formula	system	method	remark	quadrupole coupling C_Q of ¹⁷O [MHz]
amorphous-phase InGaZnO4	O atom (bonded to 2 In, 1 Ga and 1 Zn; 3.10 Å from the defect) at interstitial H (charge -1; as H on metal; nearest metals In at 1.8 Å, In at 2.0 Å, Ga at 3.0 Å, Ga at 3.0 Å and In at 3.1 Å)	LAK on r²SCAN geometries	such values missed their lab check; a learned potential made the glass; usually not the lowest form at this charge; includes a lasting rearrangement of the glass	-2.15